- Pt(111) without adsorbates, one impact of a neutral 6.8 eV Xe atom, incident at 30° from the normal, on a line that passes 0.83 Å from Pt at the top and 1.94 Å from Pt at the top, slab at 0 K, depths below the host's highest atom, negative above it: r2SCAN molecular dynamics (remark: one trajectory, not a mean) slab kinetic energy at 1.3 fs 0.00 eV, slab kinetic energy at 24 fs 0.00 eV, slab kinetic energy at 44.4 fs 0.00 eV, slab kinetic energy at 65.1 fs 0.01 eV, slab kinetic energy at 87.2 fs 0.14 eV, slab kinetic energy at 103.4 fs 1.38 eV
- graphite (0001), one impact of a neutral 14 eV Ar atom, incident at 45° from the normal, on a line that passes 1.90 Å from C at the top and 0.92 Å from C at the top, slab at 0 K, depths below the host's highest atom, negative above it: r2SCAN molecular dynamics (remark: one trajectory, not a mean) slab kinetic energy at 1.3 fs 0.00 eV, slab kinetic energy at 9.2 fs 0.00 eV, slab kinetic energy at 17.2 fs 0.03 eV, slab kinetic energy at 25.5 fs 0.29 eV, slab kinetic energy at 35 fs 1.74 eV, slab kinetic energy at 46.4 fs 3.26 eV
- bare Si(100), with buckled dimers (p(2×2)), one impact of a neutral 15 eV Ar atom, incident along the normal, aimed at a point 0.1 Å from the highest Si atom, on a line that passes 0.10 Å from Si at the top and 1.82 Å from Si 1.4 Å below the top, slab at 0 K, depths below the host's highest atom, negative above it: r2SCAN molecular dynamics (remark: one trajectory, not a mean) slab kinetic energy at 74.3 fs 7.51 eV, slab kinetic energy at 114.9 fs 3.73 eV, slab kinetic energy at 198.9 fs 4.05 eV, slab kinetic energy at 267.9 fs 3.69 eV, slab kinetic energy at 366.9 fs 3.22 eV, slab kinetic energy at 432.9 fs 5.03 eV
- amorphous SiO2 (1.4 free OH nm⁻²), one impact of a neutral 5 eV H atom, incident along the normal, aimed at a point 0.1 Å from the highest Si atom, on a line that passes 1.28 Å from O at the top and 1.96 Å from H 0.1 Å above the top, slab at 0 K, depths below the host's highest atom, negative above it: r2SCAN molecular dynamics (remark: one trajectory, not a mean; a learned potential made the glass) slab kinetic energy at 0.3 fs 0.00 eV, slab kinetic energy at 2.3 fs 0.00 eV, slab kinetic energy at 4.4 fs 0.00 eV, slab kinetic energy at 6.6 fs 0.02 eV, slab kinetic energy at 9.4 fs 0.20 eV, slab kinetic energy at 10.3 fs 0.33 eV
- HfO2(-111) (monoclinic, clean surface), one impact of a neutral 5 eV H atom, incident along the normal, aimed at a point 0.1 Å from the highest Hf atom, on a line that passes 1.69 Å from O at the top and 0.10 Å from Hf 0.9 Å below the top, slab at 0 K, depths below the host's highest atom, negative above it: r2SCAN molecular dynamics (remark: one trajectory, not a mean) slab kinetic energy at 0.3 fs 0.00 eV, slab kinetic energy at 2.3 fs 0.00 eV, slab kinetic energy at 4.3 fs 0.00 eV, slab kinetic energy at 6.3 fs 0.00 eV, slab kinetic energy at 9.2 fs 0.04 eV, slab kinetic energy at 10 fs 0.08 eV
- W(100) without adsorbates, one impact of a neutral 15 eV He atom, incident along the normal, on a line that passes 0.42 Å from W at the top and 1.76 Å from W 1.5 Å below the top, slab at 0 K, depths below the host's highest atom, negative above it: r2SCAN molecular dynamics (remark: one trajectory, not a mean) slab kinetic energy at 72.6 fs 0.26 eV
- 1L-MoS2, one impact of a neutral 25 eV H atom, incident along the normal, on a line that passes 1.44 Å from S at the top and 1.89 Å from S at the top, slab at 0 K, depths below the host's highest atom, negative above it: r2SCAN molecular dynamics (remark: one trajectory, not a mean) slab kinetic energy at 0.1 fs 0.00 eV, slab kinetic energy at 1 fs 0.00 eV, slab kinetic energy at 1.9 fs 0.00 eV, slab kinetic energy at 2.9 fs 0.00 eV, slab kinetic energy at 3.8 fs 0.00 eV, slab kinetic energy at 4.7 fs 0.00 eV
- Cu(111) without adsorbates, one impact of a neutral 15 eV Ar atom, incident along the normal, on a line that passes 0.71 Å from Cu at the top and 1.90 Å from Cu at the top, slab at 0 K, depths below the host's highest atom, negative above it: r2SCAN molecular dynamics (remark: one trajectory, not a mean) slab kinetic energy at 1.3 fs 0.00 eV, slab kinetic energy at 8.9 fs 0.00 eV, slab kinetic energy at 16.6 fs 0.00 eV, slab kinetic energy at 24.4 fs 0.01 eV, slab kinetic energy at 33.1 fs 0.80 eV, slab kinetic energy at 35.2 fs 1.94 eV